| formula | space group | method | mean distance from W to its 8 nearest neighbours [Å] |
|---|---|---|---|
| ordered Mo0.5W0.5V4 | #2 | DFT (r2SCAN) | 2.614 |